{"formula": "monoclinic NiCu2SiO5", "sg": "No. 12", "xc": "r²SCAN+U", "shear modulus [GPa]": 50, "Young's modulus [GPa]": 132}
{"formula": "tetragonal MgBeTe2 (magnesium beryllium telluride)", "sg": "No. 122", "xc": "PBEsol, with HSE06's band energies", "weighted electron mobility, the mobility times the density-of-states mass to the power 3/2 [cm²/(V s)]": 57, "electron mobility along c [cm²/(V s)]": 180}
{"formula": "orthorhombic HoAlGe (holmium aluminum germanide)", "sg": "No. 63", "xc": "r²SCAN, for the best-conducting or the mean polarisation", "remark": "above a zero of ε1 at 0.80 eV that is too damped to count", "energy of the lowest plasmon for the best-conducting or the mean polarisation [eV]": 15.69}
{"formula": "Ag3Ga(PO4)2", "sg": "C2/m", "xc": "HSE06, on the structure from r²SCAN, of the electrons alone, at long wavelengths", "birefringence in HSE06": 0.041, "refractive index in HSE06": 1.865}
{"formula": "tetragonal AgMnInTe3 (silver manganese indium telluride)", "sg": "No. 122", "case": "(102) facet", "xc": "r²SCAN", "remark": "may be polar", "surface energy [J/m²]": 0.5}
{"formula": "orthorhombic Fe3B4 (iron boride)", "sg": "No. 71", "xc": "r²SCAN", "volume [Å³ per atom]": 8}
{"formula": "AgZnInTe3", "sg": "Cm", "xc": "G0W0 with spin-orbit coupling", "calculated band gap [eV]": 1.0}
{"formula": "(02-21)-oriented rhombohedral tricalcium aluminate surface", "sg": "No. 161", "xc": "r²SCAN", "surface energy [J/m²]": 1.4}
{"formula": "hexagonal Zr5Pb3 intermetallic", "sg": "No. 193", "case": "(10-12) facet", "xc": "r²SCAN", "surface energy [J/m²]": 1.4}
{"formula": "BaSr", "sg": "Cmmm", "xc": "r²SCAN", "largest atomic moment [μB]": 0.03, "magnetisation [T]": 0.01, "size of the spin polarisation at Fermi level [%]": 5, "lead of parallel spins over the best other order [meV per magnetic atom]": 34}
{"formula": "orthorhombic HfTi2N4 (hafnium titanium nitride)", "sg": "No. 63", "xc": "Boltzmann equation in r²SCAN", "remark": "without scattering by electrons; metallic, and in good metals electrons carry most of the heat; the lattice part leaves out scattering by electrons, so may be too high", "ratio of the best direction's lattice thermal conductivity to the worst's at 300 K by the Boltzmann equation in r2SCAN": 2.67, "lattice thermal conductivity in its worst direction at 300 K by the Boltzmann equation in r2SCAN [W/(m K)]": 5.16, "mean lattice thermal conductivity in r2SCAN at 300 K [W/(m K)]": 8.1}
{"formula": "trigonal ThGaSbO6", "sg": "No. 149", "xc": "r²SCAN", "bulk modulus [GPa]": 182}
{"formula": "TlMn2S4", "sg": "P2/m", "xc": "r²SCAN", "volume [Å³ per atom]": 23}
{"formula": "Rb2InTe2", "sg": "P21/c", "xc": "r²SCAN+rVV10", "energy of formation [eV per atom]": -0.9}
{"formula": "MgZnO2", "sg": "P3m1", "xc": "r²SCAN", "density [g/cm³]": 4.28, "energy above competing phases [meV/atom]": 53, "cohesive energy [eV/atom]": 4.47}
{"formula": "tetragonal trisodium vanadate", "sg": "No. 121", "xc": "r²SCAN", "lattice thermal conductivity in its best direction at 300 K by the Boltzmann equation in r2SCAN [W/(m K)]": 5.25}
{"formula": "Y3Pd2Zn9", "sg": "Immm", "case": "(012) surface", "xc": "r²SCAN", "work function [eV]": 3.8}
{"formula": "chalcopyrite cadmium germanium phosphide", "xc": "HSE", "lattice thermal conductivity in its best direction at 300 K by the Boltzmann equation in HSE06 [W/(m K)]": 15.59}
{"formula": "monoclinic YSb3Se6", "sg": "No. 11", "case": "temperature: 300", "xc": "Boltzmann equation in r²SCAN+rVV10", "mean lattice thermal conductivity at 300 K by the Boltzmann equation in r2SCAN [W/(m K)]": 1.25, "lattice thermal conductivity in r2SCAN with dispersion forces at 300 K in the worst direction [W/(m K)]": 0.61, "ratio of the lattice thermal conductivity in r2SCAN with dispersion forces at 300 K in the best direction to that in the worst": 3.83, "mean width of the phonons, as a share of their frequency, in r2SCAN with dispersion forces at 300 K [%]": 3.7, "share of the lattice thermal conductivity that is tunnelling between modes at 300 K by the Boltzmann equation in r2SCAN [%]": 19.09}
{"formula": "rhombohedral Nb3Mo3SnGe (niobium molybdenum tin germanide)", "sg": "No. 146", "case": "(10-10) facet", "xc": "r²SCAN", "surface energy [J/m²]": 2.4}
{"formula": "Ba3TiTa4O15", "sg": "Pc", "xc": "TASK", "calculated band gap [eV]": 3.5}
{"formula": "CsLiBrCl", "sg": "Cmcm", "xc": "r²SCAN+rVV10", "volume [Å³ per atom]": 31}
{"formula": "orthorhombic barium metaniobate", "sg": "No. 55", "xc": "HSE", "lattice thermal conductivity along a at 300 K by the Boltzmann equation in HSE06 [W/(m K)]": 6.31, "lattice thermal conductivity along b at 300 K by the Boltzmann equation in HSE06 [W/(m K)]": 1.71, "lattice thermal conductivity along c at 300 K by the Boltzmann equation in HSE06 [W/(m K)]": 1.55, "free path beyond which half of the heat is carried at 300 K by the Boltzmann equation in HSE06 [nm]": 3.6, "mean lattice thermal conductivity with one isotope of each element at 300 K by the Boltzmann equation in HSE06 [W/(m K)]": 3.19, "share of the heat-carrying phonons' scattering that is by four-phonon collisions at 300 K by the Boltzmann equation in HSE06 [%]": 9.8}
{"formula": "rhombohedral PaV3O6 (protactinium vanadium oxide)", "sg": "No. 146", "xc": "r²SCAN", "remark": "without LO-TO splitting", "top optical phonon [cm⁻¹]": 558}
{"formula": "monoclinic CrLaSbO6", "sg": "No. 9", "case": "temperature: 300", "xc": "Boltzmann equation in PET-OMat, on a structure that the potential relaxed and DFT didn't", "remark": "without scattering by spins", "lattice thermal conductivity along b at 300 K by the Boltzmann equation in a learned potential [W/(m K)]": 3.29, "lattice thermal conductivity along c at 300 K by the Boltzmann equation in a learned potential [W/(m K)]": 2.97}
{"formula": "monoclinic chromium orthovanadate", "sg": "No. 12", "xc": "r²SCAN+U", "energy of formation [eV per atom]": -2.3}
{"formula": "triclinic MgMn4O8 (magnesium manganese oxide)", "sg": "No. 2", "xc": "r²SCAN+U", "calculated least direct gap [eV]": 1.31}
{"formula": "monoclinic rubidium fluorosulfite", "sg": "No. 11", "xc": "HSE", "calculated band gap [eV]": 5.5}
{"formula": "rhombohedral AlGaAsP", "sg": "No. 160", "case": "temperature: 300", "xc": "Boltzmann equation in r²SCAN", "mean lattice thermal conductivity at 300 K by the Boltzmann equation in r2SCAN [W/(m K)]": 47.40, "lattice thermal conductivity in its worst direction at 300 K by the Boltzmann equation in r2SCAN [W/(m K)]": 38.83, "ratio of the best direction's lattice thermal conductivity to the worst's at 300 K by the Boltzmann equation in r2SCAN": 1.33, "mean width of the phonons, as a share of their frequency, at 300 K by the Boltzmann equation in r2SCAN [%]": 0.37, "share of the lattice thermal conductivity that is tunnelling between modes at 300 K by the Boltzmann equation in r2SCAN [%]": 0.20}
{"formula": "tetragonal Dy2Pd2In intermetallic", "sg": "No. 127", "case": "(211) facet", "xc": "r²SCAN", "work function [eV]": 3.6}
{"formula": "rhombohedral InSbTe3", "sg": "No. 160", "xc": "HSEsol", "calculated least direct gap [eV]": 0.86, "calculated band gap with spin-orbit coupling [eV]": 0.07, "density [g/cm³]": 6.59, "energy above competing phases [meV/atom]": 29}
{"formula": "FeB-type titanium monosilicide", "xc": "r²SCAN", "ratio of the second-greatest to the greatest of the three principal plasma energies": 0.98, "share of sunlight that a flat surface absorbs [%]": 45, "transmittance of daylight through a film 10 nm thick [%]": 27, "plasmonic quality −ε1/ε2 at 633 nm": 0.00, "reflectance at 633 nm [%]": 52, "contrast of the reflectance between polarisations at 633 nm [points]": 1}